## Ca$_2$YS$_3$ [P$\bar{3}$m1]
r2SCAN results
remark: without LO-TO splitting
maximum zone-center phonon frequency (no LO-TO splitting): 308 cm^-1

## ZnIn$_3$PTe$_2$Se$_2$ [P1]
PET-MAD-S 1.6 (machine-learned potential) results
ΔE$_f$: -0.58 eV atom⁻¹